Task: estimate the TASK result for 1T-titanium ditelluride (space group P-3m1) (under uniaxial strain of +1% in the [11-20] direction, other dimensions fixed).
Answer: density of states within about 0.2 eV of the Fermi level 0.353 states/eV per atom and mean Fermi velocity 3.838 10⁵ m/s